Crystal; Case; Theory; Remark; Result
C_N near the interface of the Si3N4-capped polar faces of GaN; depth 1.4 Å in the GaN, Ga-polar (0001) face against Si3N4, interface 1; HISS; "one site in one model; the same calculation in HSE06 missed its lab check"; "transition level above valence band of GaN (+1/0) 0.62 eV; transition level above valence band of GaN (0/-1) 1.39 eV"
an N vacancy near the interface of Al2SiO5 on GaN(0001); 0.8 Å into the GaN from interface 2, the N face, (000-1), of GaN against Al2SiO5, at a site bonded to 3 Ga + 1 Si; HSE06 hybrid DFT; "one site in one model; one charge is only metastable; this method missed its lab check"; "transition level above valence band of GaN (-1/-2) 4.21 eV; transition level below conduction band of GaN (-1/-2) -1.00 eV; transition level above valence band of amorphous Al2SiO5 (-1/-2) 5.16 eV; transition level below conduction band of amorphous Al2SiO5 (-1/-2) 0.55 eV"
an N vacancy near the interface of pseudomorphic Al0.25Ga0.75N on GaN(0001); 1.6 Å into the Al0.25Ga0.75N from interface 2, the N face, (000-1), of GaN against Al0.25Ga0.75N; HSE06 hybrid DFT; "one site in one model; this method missed its lab check"; "transition level above valence band of GaN (+3/+1) 0.44 eV; transition level above valence band of GaN (+1/0) 3.12 eV"
Ga vacancy decorated with H near the interface of an Al2O3 overlayer on GaN(0001); depth 3.4 Å in the GaN, Ga-polar (0001) face against Al2O3, interface 1; HSE06 hybrid DFT; "one site in one model; this method missed its lab check"; transition level above valence band of GaN (-1/-2) 1.85 eV
O vacancy near the SiO2/GaN interface, polar faces of GaN; 2.5 Å into amorphous SiO2 from interface 1 (Ga face, (0001), of GaN); TASK; "one site in one model; a metastable level in HSE06; the defect moves or rebonds away from this site; the same calculation in HSE06 missed its lab check"; transition level above valence band of GaN (+2/+1) 2.04 eV